When a (001) surface slab of TiCo (about 8 Å thick, with Ir for the outermost Co) is calculated with vdW-DF-cx, the DOS within ~0.2 eV of E_F is 0.699 states/eV per atom.

When a Pb atom occupying a Hf lattice site (site 1 of 2) in ordered HfTa0.5Nb1.5N3 (P3m1) (1 in 8) is calculated with r2SCAN (remark: doubtful: the average over energy may be far from the value at the Fermi level itself, and can even change the other way), the DOS within ~0.4 eV of E_F is 0.274 states/eV per atom.

We ran SevenNet-l3i5 (machine-learned potential) on LaPd2Ga (R-3m) (remark: without LO-TO splitting) and found that its ω_max(Γ) is 171 cm⁻¹.

We ran HISS on ordered Ba0.25Sr0.75S (110) (P4/mmm) (12.2 Å film) and found that its computed band gap E_g is 3.72 eV.

When Zn substituting for Ge in β-MoGe2 (I4/mmm) (1 in 18) is calculated with HSE06 (remark: doubtful: the average over energy may be far from the value at the Fermi level itself, and can even change the other way), the DOS within ~0.4 eV of E_F is 0.259 states/eV per atom.

When an As atom occupying a Ge lattice site (5-fold site) in ThIr2Ge2 (Cmme) (1 in 12) is calculated with PBEsol, the DOS within ~0.4 eV of E_F is 0.497 states/eV per atom.

We ran HSE06 on ordered W0.25Mo0.75P1.5Sb0.5 (Cm) and found that its volume per atom is 16.1 Å^3/atom.

When Ir4CuAlGa2 (Amm2) is calculated with HISS (remark: doubtful: it includes the strain energy of another functional's geometry), the Ir4CuGa3–Ir4CuAl3 mixing energy (I4/mmm endmembers as reference) is 2.931 meV/atom.

When Hf substituting for Ta (site 2 of 2) in Ta3Mo8 (C2/m) (1 in 9) is calculated with rev-vdW-DF2 (remark: doubtful: it includes the strain energy of another functional's geometry), the substitution energy is 0.13 eV.

When a neutral Mn antisite on the Cu site (4-fold site) in MnCu2O5 (C2/m) (32-atom cell) is calculated with r2SCAN, the DOS within ~0.4 eV of E_F is 0.250 states/eV per atom, the spin polarisation in the vicinity of the Fermi level is 64.69 %, the total magnetization of the cell is 8 μB and the maximum local spin moment is 2.802 μB.

We ran PBEsol on the (10-11) surface of Ni3Cu2 (R-3m) (8.5 Å film) and found that its average nearest-neighbor distance is 2.407 Å, its distance between the top and bottom atomic planes of the slab is 7.739 Å and its shortest interatomic distance d_min is 2.361 Å.

When a neutral Sb-on-Ga antisite (site 1 of 3) in InGa3Sb4 (Pm) (32-atom cell) is calculated with PBEsol (remark: doubtful), the total magnetization of the cell is 0.199 μB and the maximum local spin moment is 0.027 μB.

We ran r2SCAN on Hf9TiN4 (P-1) (middle pair) and found that its shortest Ti–Ti distance is 4.266 Å.

When RuPtAl4 (R-3m) is calculated with PET-OMAD-S (machine-learned potential), the volume per atom is 16.8 Å^3/atom.

When a neutral La vacancy in La2PtPd5 (Pbam) (32-atom cell, from the pure elements) is calculated with SOGGA (remark: doubtful: it includes the strain energy of another functional's geometry), the E_form is 6.28 eV.

When BeP2 (001) (P2_1/c) (3.4 Å film) is calculated with HSEsol, the electron affinity (EA) is 4.43 eV.

We ran HSE06 on Cs4HgP2 (R-3m) and found that its computed maximum gap around the Fermi energy is 1.387 eV and its computed electronic gap between occupied and empty levels is 1.387 eV.

We ran LDA on InAl2Sb3 (010) (Imm2) (20.0 Å film) (remark: doubtful: it includes the strain energy of another functional's geometry) and found that its γ_surf is 0.72 J m-2.

When ZrCoGa2 (010) (Cmcm) (9.4 Å film) is calculated with MACE-MPA-0 (machine-learned potential), the γ_surf is 1.70 J m-2.

We ran r2SCAN on a neutral Ti-on-K antisite (site 1 of 2) in K3TiTa2O9 (P-3m1) (30-atom cell) and found that its mean outward displacement of first-shell atoms from the defect site is -0.070 Å and its maximum host-atom displacement is 0.798 Å.

When a neutral S-on-Cu antisite in Cu2Cr3SbS8 (R-3m) (28-atom cell, from the pure elements) is calculated with HSE06 (remark: doubtful: it includes the strain energy of another functional's geometry), the E_form is 3.58 eV.

When a Cr atom occupying an In lattice site (site 1 of 2) in In3Te4 (R-3m) (1 in 12) is calculated with r²SCAN+rVV10, the cell length a is 4.258 Å, the lattice constant c is 40.84 Å, the mean distance between the dopant and its 6 nearest neighbours is 2.849 Å and the volume change per atom is -1.237 %.

When a neutral S interstitial in BSF (P21/m) (24-atom cell) is calculated with LDA, the computed maximum gap around the Fermi energy is 2.637 eV and the computed electronic gap between occupied and empty levels is 2.637 eV.

We ran PET-OMat-S (machine-learned potential) on ZrNbNiP (010) (P2_1/m) (5.3 Å film) and found that its γ_surf is 2.10 J m-2.